{"compound": "cubic Ca3PCl3", "method": "HSE06@PBE", "calculated minimum vertical band gap [eV]": 2.861}
{"compound": "MoW3Se8", "system": "sheet", "method": "GFN1-xTB (tight binding)", "calculated minimum vertical band gap [eV]": 1.831}